When Sr2CaInN [P4/mmm] is calculated with HSE06, the bulk modulus is 43 GPa.
When Ag2TlGaO4 [P-3m1] is calculated with PBEsol, the bulk modulus is 124 GPa.
When IrCuAl2 [Fm-3m] is calculated with HSE06, the bulk modulus is 183 GPa.
We ran PBEsol on Y2PtCuAl4 [Amm2] and found that its bulk modulus is 102 GPa.
We ran HSE06 on V4GaSiC2 [P-6m2] and found that its bulk modulus is 214 GPa.
We ran MACE-MPA-0 (machine-learned potential) on Li2GaScO4 [P2/m] and found that its bulk modulus is 117 GPa.
When Ba2ZnPb [Fm-3m] is calculated with SevenNet-0 (machine-learned potential), the bulk modulus is 20 GPa.
When Ti2WAl [P4/mmm] is calculated with r²SCAN, the bulk modulus is 153 GPa.
We ran PET-OMat-S (machine-learned potential) on Sr2Pd2Au2Si3Ge [C2] and found that its bulk modulus is 82 GPa.
When Ta2TiIr [Fm-3m] is calculated with rVV10, the bulk modulus is 215 GPa.
When LuTiN2 [R-3m] is calculated with PET-MAD-S 1.6 (machine-learned potential), the bulk modulus is 213 GPa.
We ran PBEsol on Ba2CoAgC [P4/mmm] and found that its bulk modulus is 56 GPa.
When V2TaMoSi4 [Pmm2] is calculated with PBEsol, the bulk modulus is 188 GPa.
When VNi5 [F-43m] is calculated with PBEsol, the bulk modulus is 231 GPa.
We ran PET-MAD-S 1.6 (machine-learned potential) on RbNaCdSnCl6 [R3] and found that its bulk modulus is 27 GPa.
We ran HSE06 on YNiHgGe2 [I-4m2] and found that its bulk modulus is 100 GPa.